DFT results

| formula | symmetry | system | functional | remark | result |
|---|---|---|---|---|---|
| Ba3Ta6Si4O26 | P-62m, hexagonal | - | r2SCAN | - | electron Frohlich coupling 5.45; electron polaron binding 388 meV; mean longitudinal polar phonon 66 meV |
| Au4SnP10 | R3m, rhombohedral | - | HSE06 + spin-orbit coupling | - | undoped carriers of each sign (300 K) 3.2e+19 per cm³; undoped carriers of each sign (600 K) 3.8e+19 per cm³; undoped carriers of each sign (900 K) 4.8e+19 per cm³ |
| MnPt3O6 | Cmmm, orthorhombic | - | r2SCAN+U | - | rms displacement at 298 K (Mn, a) 0.101 Å; rms displacement at 298 K (Mn, b) 0.075 Å; rms displacement at 298 K (Mn, c) 0.073 Å; rms displacement at 298 K (Pt, a) 0.049 Å; rms displacement at 298 K (Pt, b) 0.050 Å; rms displacement at 298 K (Pt, c) 0.053 Å |
| AgZn3GaS5 | P1, triclinic | - | r2SCAN | - | highest polar longitudinal frequency 383 cm-1 |
| C15 GdFe2 | Fd-3m, cubic | - | PBEsol | - | resistivity at 300 K 29 μΩ cm |
| Ga2SeS2 | Cc, monoclinic | - | r2SCAN | signs depend on the cell's orientation | piezoelectric strain coefficient (d11) 3.4 pC/N; piezoelectric strain coefficient (d12) 1.6 pC/N; piezoelectric strain coefficient (d13) -1.7 pC/N; piezoelectric strain coefficient (d15) 3.3 pC/N; piezoelectric strain coefficient (d24) 5.2 pC/N; piezoelectric strain coefficient (d26) 2.1 pC/N |
| Ca3Sn2S7 | P6_3, hexagonal | at 300 K | r2SCAN+rVV10 | - | lattice thermal conductivity within one 100 nm grain (a) 1.1 W/(m K); lattice thermal conductivity within one 100 nm grain (b) 1.1 W/(m K); lattice thermal conductivity within one 100 nm grain (c) 3.2 W/(m K) |
| ZnTe | P6_422, hexagonal | electron carriers | r2SCAN + spin-orbit coupling | The undoped crystal's own electrons and holes change the coefficient by 10 μV/K or more up to 10¹⁸ per cm³ at 900 K, and the second set's often at heavier doping and lower temperature too. Those values hang on the gap, and on giving electrons and holes the same relaxation time. r2SCAN usually makes a gap too narrow. HSE06 gives these bands a gap of 1.28 eV | Seebeck coefficient at 300 K (doping 1e+18 per cm³) -385 μV/K; Seebeck coefficient at 300 K (doping 1e+19 per cm³) -203 μV/K; Seebeck coefficient at 300 K (doping 1e+20 per cm³) -68 μV/K |
| Ca3Ga3SbSi2O14 | P321, trigonal | electron carriers | r2SCAN + spin-orbit coupling | - | Seebeck coefficient at 600 K (doping 1e+18 per cm³) -485 μV/K; Seebeck coefficient at 600 K (doping 1e+19 per cm³) -289 μV/K; Seebeck coefficient at 600 K (doping 1e+20 per cm³) -118 μV/K |
| CaMnSe2 | R-3m, rhombohedral | at 600 K | r2SCAN | - | median free path (heat carriers) 3.0 nm; median speed (heat carriers) 2.2 km/s; median lifetime (heat carriers) 1.4 ps |
| La2AgS4 | P2_1/c, monoclinic | at 300 K | r2SCAN | - | frequency below which heat is carried (50%) 39 cm-1; frequency below which heat is carried (90%) 143 cm-1 |
| Y3GaO6 | Cmc2_1, orthorhombic | hole carriers | HSE06 + spin-orbit coupling | - | Seebeck coefficient at 300 K (doping 1e+18 per cm³) 666 μV/K; Seebeck coefficient at 300 K (doping 1e+19 per cm³) 467 μV/K; Seebeck coefficient at 300 K (doping 1e+20 per cm³) 270 μV/K; Seebeck coefficient at 300 K (doping 1e+21 per cm³) 78 μV/K |
| Ca3Al2P4 | C2/c, monoclinic | - | r2SCAN | without LO-TO splitting | highest zone-center phonon frequency 436 cm⁻¹ |
| TaPt3 | Pmmn | - | r2SCAN | - | percent change of axes for 1 percent of volume (a) 0.33; percent change of axes for 1 percent of volume (b) 0.34; percent change of axes for 1 percent of volume (c) 0.33 |
| CaZrGe2O7 | C2 | - | r2SCAN | - | electron Frohlich coupling 2.64; electron polaron binding 155 meV; electron polaron mass 0.89 m_e; hole Frohlich coupling 6.58; mean longitudinal polar phonon 56 meV |
| BaAg2GeSe3S | P1, triclinic | - | r2SCAN+rVV10 and r2SCAN | signs depend on the cell's orientation | piezoelectric strain coefficient (d11) -3.2 pC/N; piezoelectric strain coefficient (d12) 2.3 pC/N; piezoelectric strain coefficient (d13) -0.4 pC/N; piezoelectric strain coefficient (d14) -3.6 pC/N; piezoelectric strain coefficient (d15) 1.0 pC/N; piezoelectric strain coefficient (d16) 3.8 pC/N |
| BaSr2O3 | P-3m1, trigonal | - | r2SCAN | - | static dielectric constant 24 |
| C10H12FeN6O2PdS4 | P-1, triclinic | - | r2SCAN+rVV10 | - | mean on site force constant (S) 237 N/m |
| ordered In0.75Al0.25P | P-43m, cubic | hole carriers | r2SCAN + spin-orbit coupling | - | Seebeck coefficient at 900 K (doping 1e+18 per cm³) 722 μV/K; Seebeck coefficient at 900 K (doping 1e+19 per cm³) 524 μV/K; Seebeck coefficient at 900 K (doping 1e+20 per cm³) 328 μV/K; Seebeck coefficient at 900 K (doping 1e+21 per cm³) 145 μV/K |
| ThAgPO | P4/nmm | - | r2SCAN + spin-orbit coupling | The undoped crystal's own electrons and holes change the coefficient by 10 μV/K or more up to 10¹⁸ per cm³ at 300 K, up to 10¹⁹ at 600 K and up to 10¹⁹ at 900 K, and the second set's often at heavier doping and lower temperature too. Those values hang on the gap, and on giving electrons and holes the same relaxation time. r2SCAN usually makes a gap too narrow. HSE06 gives these bands a gap of 0.30 eV | undoped conductivity over relaxation time (300 K) 0.14 ×10¹⁸ per Ω m s; undoped conductivity over relaxation time (600 K) 0.84 ×10¹⁸ per Ω m s; undoped conductivity over relaxation time (900 K) 2.0 ×10¹⁸ per Ω m s |
| Ba2VS4 | P21/m | - | r2SCAN+U+rVV10 and HSE06 | - | static dielectric constant 12 |
| La2Cu2O2TeS | P4mm, tetragonal | - | r2SCAN | - | mean longitudinal polar phonon 35 meV |
| SrO3 | Aea2, orthorhombic | hole carriers | HSE06 + spin-orbit coupling | - | Seebeck coefficient at 600 K (doping 1e+18 per cm³) 682 μV/K; Seebeck coefficient at 600 K (doping 1e+19 per cm³) 484 μV/K; Seebeck coefficient at 600 K (doping 1e+20 per cm³) 289 μV/K; Seebeck coefficient at 600 K (doping 1e+21 per cm³) 120 μV/K |
| Ta2NiSe7 | C2/m, monoclinic | hole carriers | r2SCAN + spin-orbit coupling | The undoped crystal's own electrons and holes change the coefficient by 10 μV/K or more up to 10²⁰ per cm³ at 300 K, up to 10²¹ at 600 K and up to 10²¹ at 900 K, and the second set's often at heavier doping and lower temperature too. Those values, of which some even have their sign reversed, hang on the overlap, and on giving electrons and holes the same relaxation time. r2SCAN can close a real gap. HSE06 gives these bands no gap | Seebeck coefficient at 600 K (doping 1e+18 per cm³) 1 μV/K; Seebeck coefficient at 600 K (doping 1e+19 per cm³) 1 μV/K; Seebeck coefficient at 600 K (doping 1e+20 per cm³) 6 μV/K; Seebeck coefficient at 600 K (doping 1e+21 per cm³) 42 μV/K |